First-principles data

Crystal, Symmetry, Case, Functional, Energy relative to the Cm order with 14% unlike pairs [meV/atom]
HgSn2Pb2S5, "Cm, no. 8", "Cm site ordering, fraction of unlike pairs = 62%", r²SCAN, -3.355